Crystal & Space group & System & Method & Remark & Result \\
\hline
a-SiO$_2$ with 2.1 OSiMe3/nm² and 2.1 OH/nm² & - & etch step (*O)3Si(OH) + H2O(g) → (*O)2Si(OH)2 + *OH (H2O breaking the Si-O back bond), at the Si that starts bonded to O at 1.60, O at 1.61, O at 1.62 and O at 1.65 Å, whose 1.65 Å bond breaks, 1.45 nm² cell & HSE06-D3(BJ)//r2SCAN+rVV10 with a CCSD(T) cluster correction & not checked against measurements; one patch of a glass that a learned potential made; one site of one small amorphous model & adsorption energy before reaction (negative if bound) -0.46 eV; reaction energy (from the separated reactants to the product) 0.00 eV \\
oxygen–gallium neutral-atom pair in isolation & - & lowest electronic state found, relative to the separate atoms & scalar-relativistic MP2 & not checked against measurements & interaction energy (0.125 Å apart) 11731.7 eV; interaction energy (0.15 Å apart) 8437.7 eV; interaction energy (0.2 Å apart) 4790.9 eV; interaction energy (0.25 Å apart) 3012.5 eV; interaction energy (0.35 Å apart) 1391.1 eV; interaction energy (0.4 Å apart) 955.3 eV \\
decomposition of adsorbed SiClN(C(CH$_3$)(NCH$_3$))(CH$_3$) to adsorbed SiN(C(CH$_3$)(NCH$_3$))(CH$_3$) and an adsorbed chlorine atom on the silicon-terminated (011) surface of IrSi (indexed with b < a < c) & - & - & harmonic transition-state theory on r2SCAN+rVV10//rev-vdW-DF2 & the same calculation in rev-vdW-DF2 missed its lab check on barriers; the saddle has no imaginary mode on a rigid slab & log10 of the forward rate constant in s⁻¹ (200 °C) 6.2; log10 of the forward rate constant in s⁻¹ (300 °C) 7.3; log10 of the forward rate constant in s⁻¹ (400 °C) 8.0; log10 of the backward rate constant in s⁻¹ (300 °C, per site at unit coverages) 6.5 \\
diamond cubic elemental silicon & - & $\mathrm{F_{Si}}$, charge +1, F relaxed off the site, no free-carrier scattering, 1e20 defects/cm³ & PBEsol (partly with r2SCAN force constants) + T-matrix and Boltzmann transport & the same calculation in r2SCAN missed its lab check on dopants that give free carriers; from a small supercell, whose images affect the defect strongly; rough, as an atom is too loosely held to be harmonic & lattice thermal conductivity at 300 K (with only the defect's mass change) 127 W/(m K); lattice thermal conductivity at 300 K (with only the defect's force-constant change) 36.9 W/(m K) \\
Ir(111), with a quarter layer of O in fcc hollows (2×2) & - & C atom (bonded to 3 H and N; C-N 1.46 Å) of intact adsorbed SiMe3(NMe2), coverage 0.98 per nm² & PBEsol ΔSCF on r2SCAN+rVV10 geometries & its lab check passed, but had no case like this; at best metastable, as a reacted form is lower & core-level C 1s binding energy (from the Fermi level, calibrated to one measured line) 285.29 eV \\
TiI4 adsorbed on Si-terminated C49-TiSi2(021) (axes a < c < b) & - & - & r2SCAN+rVV10//rev-vdW-DF2 & the same calculation in rev-vdW-DF2 missed its lab check on binding energies; the surface itself rearranges & harmonic free energy of adsorption at 10 Pa (200 °C) -0.63 eV; harmonic free energy of adsorption at 10 Pa (300 °C) -0.35 eV; harmonic free energy of adsorption at 10 Pa (400 °C) -0.07 eV \\
V_O in amorphous In-Ga-O (In:Ga = 2:1 at. ratio) & - & 180-atom sample no. 3 & HISS & a learned potential made the glass; not checked against measurements & long-range migration barrier from the deepest site (charge +2) 1.67 eV \\
α-tin(II) oxide & P4/nmm & $\mathrm{Au_{Sn}}$, in the growth that favours it most, with chemical potentials relative to the elements of -0.32 eV for Au and 0 eV for Sn & r2SCAN+rVV10 with HSE06 band edges & an unsure finite-size correction; not converged with the cell's size; not checked against measurements & formation energy with Fermi level at valence band top (charge -1) 3.07 eV; formation energy with Fermi level at valence band top (charge -2) 3.26 eV; formation energy with Fermi level in mid gap 2.93 eV \\
a-InGaZnO (In:Ga:Zn = 4:2:3) & - & O atom (bonded to 3 In and 1 Zn; 3.55 Å from the defect) at interstitial H (charge -1; as a hydroxyl; nearest metals In at 2.4 Å, In at 2.5 Å, Ga at 2.9 Å, Ga at 2.9 Å and In at 3.1 Å) & r2SCAN & not checked against measurements; a learned potential made the glass; it may ionize in a larger cell; metals trap two of the electrons, and in HSE06 such forms are almost never as stable as charge +1; includes a lasting rearrangement of the glass; without the cell's charged background, about 0.2 eV higher per unit of positive charge; with the core hole its sign may differ & initial-state O 1s binding-energy shift (relative to its element's mean in the defect-free film) -0.06 eV; initial-state O 1s binding-energy shift (relative to the same atom without the defect) 0.01 eV \\
amorphous In-Ga oxide (In:Ga = 1:5) & - & O atom (bonded to 3 Ga; 3.46 Å from the defect) at an O vacancy (charge +2; the missing O was bonded to 3 Ga; nearest metals Ga at 2.0 Å, Ga at 2.2 Å, Ga at 2.3 Å, Ga at 3.2 Å and Ga at 3.9 Å) & r2SCAN & such values missed their lab check; a learned potential made the glass & quadrupole coupling C_Q of ¹⁷O -4.72 MHz; field-gradient asymmetry η 0.29 \\
CH$_2$CO adsorption on Ni-terminated δ-Ni$_2$Si(100), axes ordered b < a < c & - & - & rev-vdW-DF2 & - & shortest bond from adsorbate C to surface Ni 1.88 Å; shortest bond from adsorbate O to surface Ni 2.04 Å; C-H bond length within the adsorbate 1.09 Å; C-C bond length within the adsorbate 1.39 Å; C-O bond length within the adsorbate 1.22 Å \\
the gas-phase reaction MoOF4 + SiCl(OSiH3)3 → Mo(OSi(OSiH3)3)ClF4 & - & second reactant: a molecular model of a chloride; surface modeled: silica & r2SCAN-D4//ωB97X-D3(BJ) & not checked against measurements & reaction enthalpy at 298 K -11.2 kJ/mol \\